{"formula": "a-Zr0.9Dy0.1O1.95/4H-SiC interface", "xc": "dielectric-dependent PBE0", "remark": "a learned potential made the glass; 4f levels left out", "calculated forbidden gap width of the dielectric [eV]": 5.498}